When FePd2PtNi4 (space group Pmmm) (on the lattice of FeCo2PtNi4) is calculated with DFT-r2SCAN, the net magnetic moment μ is 0.86 Bohr magnetons per atom.

When Ti<sub>3</sub>CrTe<sub>6</sub> (space group No. 148) is calculated with PBEsol+SOC, the net magnetic moment μ is 0.36 Bohr magnetons per atom.